{"formula": "orthorhombic Hf₂FeIr₃", "sg": "Cmmm", "case": "ε_[001] = +1.5%, uniaxial", "xc": "DFT (r2SCAN)", "total magnetic moment per atom [μB/atom]": 0.41}
{"formula": "rhombohedral TiZr₂CrN₄", "sg": "R3m", "xc": "DFT (PBEsol)", "total magnetic moment per atom [μB/atom]": 0.23}